[r²SCAN] RuRh (Pmma): average energy of a set of vacancies = 1.87 eV
[Boltzmann equation in PET-OMat, on a structure that the potential relaxed and DFT didn't] YCrO3 (Pnma), temperature: 300 (remark: without scattering by spins): orientationally averaged κph at T = 300 K from the BTE with MLIP force constants = 7.09 W/mK, κph at 300 K along the most thermally conductive direction, from the BTE using a machine learning potential (MLP) = 7.39 W/mK, smallest principal value of the MLIP-based BTE lattice thermal conductivity tensor at 300 K = 6.93 W/mK, ratio of κL along the most conductive direction to that along the least conductive at 300 K (Boltzmann transport, ML interatomic potential) = 1.07, average lattice thermal conductivity without isotope scattering at 300 K from the Boltzmann transport equation with a machine-learned interatomic potential = 7.11 W/mK, BTE-calculated a-axis lattice thermal conductivity κL at T = 300 K using a machine learning potential (MLP) = 6.93 W/mK